First-principles data

crystal & symmetry & case & functional & result \\
\hline
NiAl$_{3}$ (nickel trialuminide) & Cmmm, No. 65 & Pd-on-Ni substitution (Pd$_\text{Ni}$), 12.5% Pd & GGA-PBEsol & N(E) within ~0.4 eV of E$_{F}$ 0.419 states/eV per atom \\
TiNbSi$_{4}$ & Amm2, No. 38 & neutral Si vacancy (V$_\text{Si}$) (site 3 of 4), 30-atom cell & PW91 & N(E) within ~0.4 eV of E$_{F}$ 0.332 states/eV per atom \\
TiVO$_{4}$ & Cmcm, No. 63 & - & r²SCAN & N(E) within ~0.4 eV of E$_{F}$ 0.365 states/eV per atom; degree of spin polarisation around E$_{F}$ 87.43 %; largest on-site spin moment 0.557 Bohr magnetons \\
Sr$_{2}$TiNbO$_{6}$ & P4/mmm, No. 123 & - & LDA & N(E) within ~0.4 eV of E$_{F}$ 0.195 states/eV per atom \\